Calculated properties

(212) Ge1 Ir1 Pt1 surface (space group Pnma)
functional: r2SCAN
surface energy: 1.8 J/m2

(001) Ge2 Ir1 Pr1 surface (space group Immm)
functional: RPBE
RPBE-calculated carbon adsorption energy ΔE_C*: 2.47 eV